Simulation summary

[PET-OMat-S+D3(BJ) (machine-learned potential)] Al12P6As3BiSb2 in P1 (remark: without LO-TO splitting): highest-frequency Γ mode without LO–TO splitting = 427 cm⁻¹